SevenNet-l3i5 (machine-learned potential) predicts that HfTiV2O8 (Immm) has a polycrystalline transverse sound velocity of 3.953 km s⁻¹ and a Debye temperature ΘD from the average sound velocity of 593.1 K.